Crystal & Symmetry & System & measured & Functional & Remark & Result \\
\hline
Sc$_2$PdAg & Fm$\bar{3}$m & - & - & DFT (r2SCAN) & - & density of states within about 0.2 eV of the Fermi energy 0.705 states/eV per atom; ⟨v$_F$⟩ 5.441 10⁵ m/s \\
Hf$_2$Co$_2$In & P4/mbm & (100) face, 3.5 Å film & - & DFT (PBEsol) & - & density of states within about 0.2 eV of the Fermi energy 0.860 states/eV per atom \\
GaSnBi & I4mm & (100) face, 12.0 Å film & - & hybrid DFT (HSE06) & - & density of states within about 0.2 eV of the Fermi energy 0.409 states/eV per atom \\
FeCo$_3$ & I4/mmm & - & - & DFT (PBEsol) & - & density of states within about 0.2 eV of the Fermi energy 1.082 states/eV per atom; spin polarization near E$_F$ -53.01 %; Voigt–Reuss–Hill shear modulus 99.61 GPa; Young's modulus (Voigt–Reuss–Hill average) 261.0 GPa; elastic stiffness coefficient c$_{11}$ 300.6 GPa; elastic stiffness coefficient c$_{12}$ 191.8 GPa \\
LaRu$_2$Sb$_2$ & - & (101) thin film, about 8 Å thick (on the ordered crystal's own axes) & - & DFT (r2SCAN) & - & density of states within about 0.2 eV of the Fermi energy 0.854 states/eV per atom \\
Au$_5$Zn$_2$Al$_2$ & C2/m & (001) face, 15.5 Å film & - & DFT (r2SCAN) & - & density of states within about 0.2 eV of the Fermi energy 0.240 states/eV per atom \\
U3Si & I4/mcm & (101) surface, 7.3 Å film & - & HSE03 & - & density of states within about 0.2 eV of the Fermi energy 1.476 states/eV per atom \\
MgNi$_2$Ga & - & (110) thin film, about 8 Å thick, with Sn for the outermost Ga & - & DFT-LDA & - & density of states within about 0.2 eV of the Fermi energy 0.601 states/eV per atom \\
UAsS & P4/nmm & - & ordered moment = 1.14 μB (for U, neutron diffraction) & HISS & - & density of states within about 0.2 eV of the Fermi energy 0.285 states/eV per atom; spin polarization near E$_F$ 57.53 %; highest spin magnetic moment among all atomic sites 2.405 μ_B \\
Hf$_6$NiSe$_2$ & P$\bar{6}$2m & (10$\bar{1}$0) face, 12.7 Å film & - & hybrid DFT (HSE06) & - & density of states within about 0.2 eV of the Fermi energy 0.612 states/eV per atom \\
ordered Hf$_{0.5}$Ti$_{0.5}$Te$_2$ & Imma & (110) face, 8.3 Å film & - & DFT (PBEsol) & - & density of states within about 0.2 eV of the Fermi energy 0.227 states/eV per atom \\
CaMgAuIn & C2/m & (110) face, 8.2 Å film & - & rMS-RPBEl & - & density of states within about 0.2 eV of the Fermi energy 0.662 states/eV per atom \\
Hf$_2$TiMoN$_2$ & Amm2 & (010) face, 14.9 Å film & - & optB88-vdW & - & density of states within about 0.2 eV of the Fermi energy 0.664 states/eV per atom \\
SrZrPt$_2$ & P4/mmm & (110) face, 9.6 Å film & - & rMS-RPBEl & - & density of states within about 0.2 eV of the Fermi energy 0.613 states/eV per atom \\
Y$_4$BiTe$_3$ & I4/mmm & - & - & DFT (PBEsol) & - & density of states within about 0.2 eV of the Fermi energy 0.498 states/eV per atom; Voigt–Reuss–Hill shear modulus 28.92 GPa; Young's modulus (Voigt–Reuss–Hill average) 75.81 GPa; elastic stiffness coefficient c$_{11}$ 173.2 GPa; elastic stiffness coefficient c$_{12}$ 13.34 GPa; elastic stiffness coefficient c$_{13}$ 14.39 GPa \\
Zr$_2$NbRh & P4/mmm & (110) face, 11.6 Å film & - & DFT (PBEsol) & - & density of states within about 0.2 eV of the Fermi energy 1.169 states/eV per atom \\
BaInP & - & (100) thin film, about 8 Å thick (on the ordered crystal's own axes) & - & DFT (r2SCAN) & doubtful & density of states within about 0.2 eV of the Fermi energy 0.331 states/eV per atom \\
ScZr$_2$Rh$_4$Zn & R$\bar{3}$m & (11$\bar{2}$0) face, 6.7 Å film & - & DFT (r2SCAN) & - & density of states within about 0.2 eV of the Fermi energy 0.650 states/eV per atom \\
Y$_2$IrIn & P4/mmm & (110) face, 12.1 Å film & - & hybrid DFT (HSE06) & doubtful & density of states within about 0.2 eV of the Fermi energy 0.486 states/eV per atom \\
RhPt$_2$ & I4$_1$/amd & (001) face, 11.6 Å film & - & WC & - & density of states within about 0.2 eV of the Fermi energy 1.969 states/eV per atom \\
Ti$_3$Pd$_4$ & I4/mmm & (101) face, 9.6 Å film & - & r²SCAN+SOC & - & density of states within about 0.2 eV of the Fermi energy 0.710 states/eV per atom \\
HfTi$_3$C$_2$As$_2$ & P3m1 & (11$\bar{2}$0) face, 4.8 Å film & - & DFT (r2SCAN) & - & density of states within about 0.2 eV of the Fermi energy 0.398 states/eV per atom \\
Be$_2$Hf & P6/mmm & (11$\bar{2}$0) face, 3.8 Å film & - & DFT (PBEsol) & - & density of states within about 0.2 eV of the Fermi energy 1.125 states/eV per atom \\
Rh$_4$Co & I4/m & (110) face, 4.2 Å film & - & r²SCAN+rVV10 & - & density of states within about 0.2 eV of the Fermi energy 0.983 states/eV per atom; spin polarization near E$_F$ -37.28 %; highest spin magnetic moment among all atomic sites 2.319 μ_B \\
Zr$_2$Co$_2$Sn & Cmmm & (100) face, 5.8 Å film & - & DFT (r2SCAN) & - & density of states within about 0.2 eV of the Fermi energy 0.929 states/eV per atom \\
SrPd$_5$Bi$_2$ & Immm & (001) face, 17.2 Å film & - & mTASK & - & density of states within about 0.2 eV of the Fermi energy 0.517 states/eV per atom \\
LaRuSn & C2/m & - & - & BEEF-vdW & - & density of states within about 0.2 eV of the Fermi energy 0.456 states/eV per atom \\
Ti$_2$CrZn & P4/mmm & (110) face, 4.3 Å film & - & hybrid DFT (HSE06) & - & density of states within about 0.2 eV of the Fermi energy 0.663 states/eV per atom \\
Ni$_2$CuIn & I$\bar{4}$m2 & (100) face, 9.3 Å film & - & TASK & - & density of states within about 0.2 eV of the Fermi energy 0.645 states/eV per atom \\
hexagonal MgB$_2$ & - & (10$\bar{1}$1) face, 6.3 Å film & - & optB86b-vdW & - & density of states within about 0.2 eV of the Fermi energy 0.387 states/eV per atom \\
MnIr5 & Cmmm & (010) surface, 5.7 Å film & - & hybrid DFT (HSE06) & - & density of states within about 0.2 eV of the Fermi energy 0.659 states/eV per atom; spin polarization near E$_F$ 22.17 %; highest spin magnetic moment among all atomic sites 3.760 μ_B \\
LaPdGaAl & R3m & - & - & DFT (PBEsol) & - & density of states within about 0.2 eV of the Fermi energy 0.647 states/eV per atom; ⟨v$_F$⟩ 3.872 10⁵ m/s; Voigt–Reuss–Hill shear modulus 40.84 GPa; Young's modulus (Voigt–Reuss–Hill average) 105.7 GPa; elastic stiffness coefficient c$_{11}$ 170.0 GPa; elastic stiffness coefficient c$_{12}$ 71.69 GPa \\